Compound  Symmetry  Case  Method  Remark  Result
In$_5$TiSc$_4$  P4/mmm, no. 123  (110) surface plane, 8.8 Å film  r2SCAN+rVV10  doubtful: it includes the strain energy of another functional's geometry  surface energy 1.25 J/m²
PdRhLa$_4$  P4/mcc, no. 124  (101) surface plane, 9.5 Å film  GGA-PBEsol  -  work function φ 2.79 eV